DFT results

orthorhombic LaNi2GeN in Cmcm; DFT (PBEsol); V/N: 14.2 A^3/atom
hexagonal TiPdGe(11-20) surface in P-6m2, 10.6 Å thin film; r²SCAN+rVV10; N(E) within ~0.2 eV of EF: 0.618 states/eV per atom
HfZr2MoC4 in P-1, F substituting for C (next to 2 Hf, 1 Mo and 3 Zr), 1 in 16; HSE06 hybrid DFT; energy of substitution: -3.17 eV
trigonal HfTiSe2Te2 in P3m1, substitutional arsenic impurity at the tellurium site (AsTe) (site 1 of 4), substitution level 1/12; HSE06+D3(BJ); energy of substitution: 0.83 eV
monoclinic InBiS2(010) surface in C2/m, 9.3 Å thin film; DFT (PBEsol); surface energy σ: 0.43 J m⁻²
Zn3Si3WO12 in R3; SCAN0; calculated largest Eg near the Fermi energy: 6.441 eV; calculated E_LUMO − E_HOMO: 6.441 eV
monoclinic Hf3CuZn8 in Cm, neutral zinc vacancy defect (VZn) (site 1 of 4), 36-atom supercell, elemental reference states; r2SCAN meta-GGA; ΔEf: 0.70 eV
tetragonal W2B (tungsten hemiboride) in I4/mcm; HSE06 hybrid DFT; N(E) within ~0.4 eV of EF: 0.412 states/eV per atom